{"formula": "BaAgF5", "sg": "P-1", "xc": "vdW-DF2", "remark": "doubtful", "directionally averaged hole effective mass (harmonic mean) [m0]": 6.855}
{"formula": "LaLuTa2N4O2", "sg": "Fmm2", "xc": "MS1", "directionally averaged hole effective mass (harmonic mean) [m0]": 0.446, "median ħω of optical transitions [eV]": 4.874}